Q: What does hybrid DFT (HSE06) give for SrGa3 [#166]?
A: The density of states within about 0.2 eV of the Fermi level is 0.286 states/eV per atom and the mean Fermi velocity is 8.220 10⁵ m/s.

Q: What does hybrid DFT (HSE06) give for ordered Tl2Sb0.5As0.5Bi [#82]?
A: The density of states within about 0.2 eV of the Fermi level is 0.093 states/eV per atom.

Task: estimate the PET-OMAD-S (machine-learned potential) result for Ni3In2Se2 [R-3m] (-2.25% biaxial strain in the (11-20) plane).
Answer: energy relative to the unstrained cell 7.535 meV/atom and mean in-plane stress, positive in tension -3.355 GPa

Q: What does TPSS give for LaCu2P2 [#164]?
A: The density of states within about 0.2 eV of the Fermi level is 0.575 states/eV per atom.

Q: What does PET-OMat-S (machine-learned potential) give for CuScGeS4 [#82]?
A: The shear modulus (Hill average) is 12.98 GPa, the Young's modulus (Hill average) is 34.92 GPa, the elastic constant C11 is 50.36 GPa, the elastic constant C12 is 25.49 GPa, the elastic constant C13 is 34.90 GPa and the elastic constant C33 is 48.33 GPa.

Task: estimate the hybrid DFT (HSE06) result for Mg3BN3 [#123] (+3.6% shear, axes [110] and [001]).
Answer: calculated band gap 1.32 eV

Task: estimate the PET-OMat-S (machine-learned potential) result for HfWCu4 [F-43m].
Answer: longitudinal speed of sound in a polycrystal 4.493 km/s, transverse speed of sound in a polycrystal 2.315 km/s and elastic Debye temperature 321.4 K

Q: What does DFT (r2SCAN) give for LaScGa2 [#123] (uniaxial strain ε = -1% along [001]) (remark: without LO-TO splitting)?
A: The highest zone-center phonon frequency is 202 cm⁻¹.